r²SCAN predicts that Remeika phase Pr3Co4Sn13 has a g(EF) of 0.36 per eV per atom.

r²SCAN gives YTi2Rh4Al (space group R-3m) a g(EF) of 1.08 per eV per atom.

r²SCAN predicts that Eu2Pt4AlSi3 (space group P-4m2) has a g(EF) of 0.76 per eV per atom.

r²SCAN gives Y3Ga5 (space group Pnma) a g(EF) of 0.46 per eV per atom.

r²SCAN gives Sr2Rh4InGe3 (space group P-4m2) a g(EF) of 0.46 per eV per atom.

r²SCAN predicts that VSn4 (space group Im-3m) has a g(EF) of 0.38 per eV per atom.

r²SCAN gives ZrTiCuGa (space group F-43m) a g(EF) of 0.37 per eV per atom.

r²SCAN predicts that Ti5WC6 (space group C2/m) has a g(EF) of 0.28 per eV per atom.

r²SCAN gives Sr6Pd2Au (space group P-31m) a g(EF) of 0.58 per eV per atom.

r²SCAN predicts that NiIr2Ge4 (space group C2/m) has a g(EF) of 0.31 per eV per atom.

r²SCAN predicts that CaRhBi (space group Pnma) has a g(EF) of 0.51 per eV per atom.

r²SCAN gives Pd13Si2 (space group P-1) a g(EF) of 0.53 per eV per atom.

r²SCAN gives Nb2CoIr5 (space group Amm2) a g(EF) of 0.39 per eV per atom.

r²SCAN predicts that Ti5Mn4Rh (space group P4/mmm) has a g(EF) of 0.67 per eV per atom.

r²SCAN gives Ba2NiAu (space group Amm2) a g(EF) of 0.68 per eV per atom.

r²SCAN predicts that Ca2Pd3AuAl4 (space group P-4m2) has a g(EF) of 0.47 per eV per atom.